SiO2 (amorphous, Si-CH3 coverage 4.1 nm⁻²), C atom (bonded to 3 H and O; C-O 1.43 Å; one of 2 alike) of intact adsorbed Hf(OMe)4, areal coverage of 0.69 per square nanometer by HSE06 ΔSCF on r2SCAN+rVV10 geometries (remark: its lab check passed, but had no case like this; one small patch, and a learned potential made the glass) => C 1s binding energy (referenced to the vacuum level of the adsorbate-free surface, calibrated to one measured line) 291.64 eV
Ru(0001) (clean surface), C atom (in CH3; bonded to 3 H, and to 3 Ru of the surface) of the adsorbed product of the step SiMe3* → SiMe2* + Me* (earlier: SiMe3(NMe2) dissociates at its bond to NMe2), areal coverage of 0.99 per square nanometer by r2SCAN ΔSCF on r2SCAN+rVV10 geometries (remark: its lab check passed, but had no case like this; the product may have lower forms) => C 1s XPS peak position on a Fermi-referenced binding-energy scale calibrated with one measured line 284.18 eV